First-principles data

(001) CuCo2Y2 surface (Immm, #71) / r2SCAN meta-GGA / surface energy σ: 1.15 J/m^2